Q: What does rev-vdW-DF2 give for the reaction RuO(chd)* → RuO* + chd* on Ru(0001) (chd: 1,3-cyclohexadiene) (remark: this method puts whole depositions too far uphill)?
A: The reaction energy (each species adsorbed separately) is 0.16 eV.

Task: estimate the r2SCAN+rVV10//rev-vdW-DF2 result for CH$_2$C(O)CHCHCHCHCH(a) → CH$_2$C(O)CHCHCH(a) + C$_2$H$_2$(a) on the molybdenum (110) surface (remark: not checked against measurements).
Answer: reaction energy (each species adsorbed separately) -1.04 eV

Q: What does RPBE//rev-vdW-DF2 give for the Langmuir–Hinshelwood step cyclo[CH(O)CHCH$_2$CHCHCH](a) + O(a) → cyclo[CCH(O)CHCHCHCH$_2$](a) + OH(a) over Rh(211) (remark: not checked against measurements)?
A: The reaction energy (each species adsorbed separately) is 0.13 eV.